Calculated properties

[r²SCAN] ordered KSn2Se0.5S3.5 (P1), +3% equibiaxial strain in (010), other strain components zero (remark: doubtful): hole effective mass mh* harmonically averaged over directions = 2.804 m_0
[r²SCAN+D3(BJ)] BiSe2 (C2/m), +0.75% biaxial strain in the (001) plane: hole effective mass mh* harmonically averaged over directions = 0.245 m_0, strain energy per atom = 0.947 meV/atom, ⟨σ∥⟩ (tension positive) = 0.764 GPa